DFT results

Compound; Symmetry; Case; Functional; Maximum site-projected spin moment [μB]
Ba2CrSbO6; Fm-3m; -0.75% equibiaxial strain in (111); TASK; 2.845